Computed values

Crystal & Space group & Theory & Barium 5d density of states at the Fermi energy per eV per barium atom & Gold 5d density of states at the Fermi energy per eV per gold atom & Gallium 4s density of states at the Fermi energy per eV per gallium atom & Gallium 4p density of states at the Fermi energy per eV per gallium atom & Aluminum 3p density of states at the Fermi energy per eV per aluminum atom \\
\hline
AlGaAu$_{2}$Ba & P4/nmm, tetragonal & r2SCAN & 0.74 & 0.10 & 0.050 & 0.67 & 0.85 \\